DFT results

compound & symmetry & system & method & remark & surface energy [J/m2] & experiment \\
\hline
(010)-oriented HfMoSi surface & Pnma & thickness t = 6.9 Å & DFT (PBEsol) & - & 2.83 & - \\
(001)-oriented IrO4W surface & P21/c & thickness t = 7.8 Å & DFT-LDA & doubtful: it includes the strain energy of another functional's geometry & 1.86 & - \\
(11-20)-oriented ordered Ga0.6Al0.4P surface & R3m & thickness t = 3.9 Å & r²SCAN+D3(BJ) & doubtful: it includes the strain energy of another functional's geometry & 0.88 & - \\
(11-20)-oriented ordered Mg0.5Zn0.5O surface & R3m & thickness t = 6.5 Å & PET-OMat-S (machine-learned potential) & - & 1.11 & - \\
(010)-oriented auric oxide surface & Fdd2 & thickness t = 12.8 Å & PBE+D4 & doubtful: it includes the strain energy of another functional's geometry & 1.41 & - \\
(100)-oriented ordered Sc0.8In0.2N surface & C2/m & thickness t = 4.6 Å & r²SCAN+D3(BJ) & - & 3.85 & - \\
(110)-oriented AlV surface & P4/mmm & thickness t = 3.8 Å & DFT (PBEsol) & doubtful: it includes the strain energy of another functional's geometry & 1.98 & - \\
(110)-oriented zinc-blende gallium antimonide surface & - & thickness t = 10.8 Å & DFT (PBEsol) & - & 0.57 & - \\
L12 Fe3Pt & Pm-3m & (111) surface, 6.5 Å film & MACE-MPA-0 (machine-learned potential) & - & 1.78 & - \\
(11-20)-oriented CuRh surface & P-6m2 & thickness t = 8.0 Å & SevenNet-0 (machine-learned potential) & - & 1.82 & - \\
(010)-oriented AsGaInSb surface & Pmm2 & thickness t = 11.0 Å & DFT-LDA & doubtful: it includes the strain energy of another functional's geometry & 0.58 & - \\
(001)-oriented bcc iron surface & - & thickness t = 18.4 Å & MACE-MPA-0 (machine-learned potential) & - & 2.50 & Fe (Im-3m): mean surface energy 2 J/m² \\
(11-20)-oriented Li2N2Sn surface & P-3m1 & thickness t = 4.9 Å & r2SCAN meta-GGA & - & 1.67 & - \\
Ti2CO & R-3m & (10-10) surface, 5.2 Å film & MACE-MPA-0 (machine-learned potential) & - & 2.94 & - \\
(010)-oriented AlB2InSb4 surface & Cm & thickness t = 8.1 Å & DFT (PBEsol) & - & 0.39 & - \\
(001)-oriented body-centered cubic niobium metal surface & - & thickness t = 8.2 Å & r²SCAN+SOC & - & 2.43 & Nb (Im-3m): mean surface energy 2.1 J/m² (high temperature, near melting point) \\
(0001)-oriented hexagonal germania surface & - & thickness t = 11.4 Å & MACE-MPA-0 (machine-learned potential) & - & 0.43 & - \\
(11-20)-oriented CdS4SeZn4 surface & R3m & thickness t = 7.9 Å & DFT (PBEsol) & doubtful: it includes the strain energy of another functional's geometry & 0.44 & - \\
Ni2B & I4/mcm & (101) surface, 8.0 Å film & PBE+rVV10L & doubtful: it includes the strain energy of another functional's geometry & 2.62 & - \\
(100)-oriented BCu2GaS4 surface & I-4 & thickness t = 12.7 Å & DFT (PBEsol) & - & 1.10 & - \\
(010)-oriented NiRuSi2 surface & Pmn21 & thickness t = 5.5 Å & LAK & doubtful: it includes the strain energy of another functional's geometry & 2.63 & - \\
(110)-oriented B2 nickel monoaluminide surface & - & thickness t = 12.3 Å & EAM (force field) & - & 1.89 & - \\
monoclinic Li2ZrO3 & C2/c & (010) surface, 13.6 Å film & BLYP & doubtful: it includes the strain energy of another functional's geometry & 2.20 & - \\
Ni2InSn & Fm-3m & (110) surface, 9.0 Å film & PET-OMAD-S (machine-learned potential) & - & 0.68 & - \\
ZrNi4As2 & P42/mnm & (001) surface, 7.4 Å film & WC & doubtful: it includes the strain energy of another functional's geometry & 1.96 & - \\
(11-20)-oriented AlGa4N3P2 surface & R3m & thickness t = 5.1 Å & DFT-LDA & doubtful: it includes the strain energy of another functional's geometry & 1.05 & - \\
(110)-oriented L10 GaMn surface & - & thickness t = 11.5 Å & DFT (PBEsol) & doubtful: it includes the strain energy of another functional's geometry & 1.80 & - \\
(001)-oriented Al2Ni surface & Immm & thickness t = 4.0 Å & PW91 & doubtful: it includes the strain energy of another functional's geometry & 1.48 & - \\
(010)-oriented ordered PtGe0.5Si0.5 surface & P21/m & thickness t = 3.6 Å & SevenNet-l3i5 (machine-learned potential) & - & 0.83 & - \\
(010)-oriented GeN4Si2 surface & P21/m & thickness t = 7.4 Å & revPBE & doubtful: it includes the strain energy of another functional's geometry & 2.23 & - \\
(11-20)-oriented BrCu2P surface & R3m & thickness t = 5.5 Å & PET-MAD-S 1.6 (machine-learned potential) & doubtful: the cells may differ in a second way, such as a distortion that only some of them made, so their differences needn't come from the stated change & 0.04 & - \\
Ni2CuSn & Ama2 & (100) surface, 8.6 Å film & RPBE & doubtful: it includes the strain energy of another functional's geometry & 1.14 & - \\